compound & case & functional & remark & result \\
\hline
a Ga dangling bond (backed by three N) with added Cl near the interface of SiO2 on GaN(1-100) & 0.6 Å into the GaN from interface 1 & HISS & one site in one model; the site was built around H, so may be tight; a lower structure may be missing; not checked against measurements & binding energy E$_b$ referenced to an isolated Cl atom, positive for a bound state, with the defect charge unchanged at +1 0.22 eV; binding energy E$_b$ referenced to an isolated Cl atom, positive for a bound state, with the defect charge unchanged at 0 3.06 eV; energy released on binding a free Cl atom with the Fermi level in the middle of the GaN band gap 1.81 eV; energy cost of removing the bound Cl as a free atom with E$_F$ at the conduction band edge of GaN 3.06 eV \\
normal Si-Si bond with added chlorine near the Si(001)/SiO$_2$ interface in model 3 & 1.6 Å into the Si from interface 1 & HSE06 & one site in one model; the passivant doesn't stay bonded at the defect; its depth differs with its charge; not checked against measurements & binding energy referenced to a single Cl atom in vacuum (n-type limit with E$_F$ at the Si CBM, positive for exothermic binding) 1.79 eV \\
Cl-decorated V_O near the interface between amorphous SiO$_2$ and the ($\bar{2}$01) face of β-Ga$_2$O$_3$ & 1.0 Å into the β-Ga2O3 from interface 1 & HSE06 & one site in one model; not checked against measurements & binding energy E$_b$ referenced to an isolated Cl atom, positive for a bound state, with the defect charge unchanged at +1 4.13 eV; binding energy (positive if bound) relative to a free Cl atom (Fermi level at the VBM of β-Ga2O3) 0.21 eV; binding energy (positive if bound) relative to a free Cl atom (Fermi level at mid-gap of β-Ga2O3) 2.30 eV; binding energy (positive if bound) relative to a free Cl atom (Fermi level at the CBM of β-Ga2O3) 3.35 eV \\
V_S–Cl pair near the amorphous SiO$_2$/1L MoS$_2$ heterointerface & 1.5 Å into the monolayer MoS2 from interface 1 & HSE06+D3(BJ) & one site in one model; a broken-symmetry spin state; not checked against measurements & binding energy E$_b$ referenced to an isolated Cl atom, positive for a bound state, with the defect charge unchanged at -1 3.02 eV; binding energy relative to a free Cl atom, positive if bound, Fermi level at the conduction-band bottom of 1L MoS$_2$ 3.02 eV \\
Ge dangling bond backed by Si_2Ge, with added Cl, in the interface region of SiO$_2$ on a strain-relaxed Si$_{0.25}$Ge$_{0.75}$(001) substrate & 1.4 Å into the Si0.25Ge0.75 from interface 1 & r2SCAN & one site in one model; the site was built around H, so may be tight; a lower structure may be missing; not checked against measurements & binding energy E$_b$ referenced to an isolated Cl atom, positive for a bound state, with the defect charge unchanged at 0 3.07 eV; binding energy with respect to free atomic chlorine (positive if favorable) for a Fermi level at the Si$_{0.25}$Ge$_{0.75}$ valence band edge 3.07 eV; energy released on binding a free Cl atom with the Fermi level in the middle of the Si$_{0.25}$Ge$_{0.75}$ band gap 3.07 eV; energy cost of removing the bound Cl as a free atom with E$_F$ at the conduction band edge of Si$_{0.25}$Ge$_{0.75}$ 2.88 eV \\